Calculated properties

Crystal	Space group	System	Method	Remark	Result	observed
MnMgC2O6	R-3	-	r²SCAN	-	largest local magnetic moment (spin contribution) 4.456 μB	-
Ag4TiTe3S	Cm	-	HSE06	-	highest Γ-point phonon frequency of the simulation cell 377.5 cm-1; mixing energy relative to Ag4TiTe4 and Ag4TiS4 in the I-42m structure 5.095 meV/atom	-
NbRuBi	F-43m	-	PET-MAD-S 1.6 (machine-learned potential)	-	formation enthalpy -0.19 eV/atom	-
Y4ScInN6	Pm	-	PBEsol	-	average electron effective mass 0.23 mₑ	-
VPbO2	R-3m	-	PBEsol	-	DOS within ~0.2 eV of EF 1.019 states/eV per atom; avg. Fermi velocity vF 2.130 10⁵ m/s; spin polarisation in the vicinity of the Fermi level 90.02 %; largest local magnetic moment (spin contribution) 1.478 μB	-
CuSi2P3	Imm2	-	r²SCAN	-	lattice parameter a 3.678 Å; unit-cell parameter b 11.02 Å; c lattice constant 5.270 Å; volumetric mass density 3.306 g cm⁻³; mean nearest-neighbour distance 2.234 Å; shortest center-to-vertex distance in the Cu coordination polyhedron 2.258 Å	-
Cu2MgSiS2Te2	Fmm2	-	r²SCAN	-	average electron effective mass 0.28 mₑ	-
beta-tungsten monoboride	-	uniaxial strain ∥ [001]: +1%, transverse dimensions constant	PBEsol	-	frequency of the lowest Γ-point optical mode (negative values denote imaginary frequencies) 155.0 cm-1	-
Ti3SnC	Pm-3m	-	HSE06	doubtful: it includes the strain energy of another functional's geometry	formation enthalpy -0.64 eV/atom	-
NaScTiPbO6	R3	-	r²SCAN	-	highest Γ-point phonon frequency of the simulation cell 709.2 cm-1; mixing energy relative to NaScPb2O6 and NaScTi2O6 in the R3 structure 5.379 meV/atom	-
K2TaNbO6	R3	-	HSE06	-	calculated Eg 5.74 eV	KTa0.5Nb0.5O3 (alloy): band gap 3.6 eV
YCuSTe	R-3m	-	BEEF-vdW	-	hole effective mass (harmonic mean over directions) 0.603 mₑ	-